Calculated properties

Task: estimate the r²SCAN result for trigonal MoPN [P3m1].
Answer: mass per unit volume 6.36 g cm⁻³ and ΔE vs. competing phases 6 meV/atom

Q: What does HSE give for CrSI [P42/mmc]?
A: The theoretical smallest direct band-gap energy Eg,dir is 0.94 eV.

Task: estimate the r2SCAN's bands with HSE06's correction to the gap (without spin-orbit coupling) result for tetragonal Zn2GeS4 [I-4] (temperature: 300, doping: 19).
Answer: theoretical band gap of the band structure used (negative for band overlap) 3.11 eV

Task: estimate the r2SCAN+rVV10 result for rhombohedral Bi2MgI2 [R-3m].
Answer: formation enthalpy -0.68 eV per atom

Task: estimate the Boltzmann equation in PET-MAD, on a structure that the potential relaxed and DFT didn't result for hexagonal NaBaBi [P-62m] (temperature: 300).
Answer: mean phonon thermal conductivity κph at room temperature from the Peierls-Boltzmann equation with a learned interatomic potential 1.61 W/m·K, largest principal value of the lattice thermal conductivity tensor at room temperature (machine learning interatomic potential, phonon BTE) 2.04 W/m·K, lowest principal lattice thermal conductivity (LTC) at room temperature from a phonon BTE calculation with a machine learning potential (MLP) 1.39 W/m·K, max/min LTC anisotropy at room temperature (MLIP-BTE) 1.47, directionally averaged lattice thermal conductivity κL of the isotopically pure crystal at room temperature from the phonon BTE with an ML potential 1.61 W/m·K and average phonon linewidth-to-frequency ratio at room temperature from the Boltzmann transport equation with a machine-learned interatomic potential 1.7 %

Task: estimate the r2SCAN+rVV10 result for hexagonal Li6HgBi [P-6m2].
Answer: net spin moment 0.11 Bohr magnetons per atom

Q: What does perturbation theory for the dielectric response (r2SCAN) give for Zn2GeSe4 [I-4]?
A: The high-frequency dielectric constant ε∞ used in the polaron model is 7.29.

Task: estimate the r²SCAN result for Ca3Co2O6 [C2/m].
Answer: V/N 12.2 Å3/atom

Task: estimate the r²SCAN result for tetragonal SrHg2Sn2 [I4/mmm].
Answer: mass per unit volume 8.46 g cm⁻³, ΔE vs. competing phases 69 meV/atom, cohesive energy Ec 2.18 eV per atom and density of states at the Fermi level 0.26 per eV per atom

Q: What does DD-r2SCANH give for Li2TiH6 [P-62m]?
A: The difference between the lowest direct and fundamental band gaps (E_dir − Eg) in DD-r2SCANH is 0.31 eV.

Task: estimate the HSE result for double perovskite LiSr2ReO6 [Fm-3m].
Answer: theoretical smallest direct band-gap energy Eg,dir 3.15 eV

Task: estimate the r²SCAN result for cubic MgPd3H [Pm-3m].
Answer: net spin moment 0.00 Bohr magnetons per atom

Q: What does r²SCAN give for Ca2WO5 [Pna21] (remark: without LO-TO splitting)?
A: The maximum zone-center phonon frequency (no LO-TO splitting) is 875 cm⁻¹.

Q: What does a calculation of effective masses (r2SCAN on HSE06's structure, without spin-orbit coupling) give for tetragonal Li2ZnO2 [P-4m2]?
A: The mean hole effective mass mh* is 1.66 mₑ, the DOS effective mass of electrons mde is 0.49 mₑ, the lightest principal electron mass is 0.50 mₑ, the electron effective mass in the heaviest direction is 0.51 mₑ, the interband spacing to the next-higher band at the electron band edge is 2.51 eV and the DOS effective mass md* for holes is 3.39 mₑ.

Task: estimate the r²SCAN result for cubic Li8Pt4GaSb3 [P-43m].
Answer: formation enthalpy -0.72 eV per atom

Q: What does r2SCAN with spin-orbit coupling give for rhombohedral BiInTe [R-3m]?
A: The signed inversion gap at the r2SCAN level (positive if normal, negative if inverted) is -0.84 eV.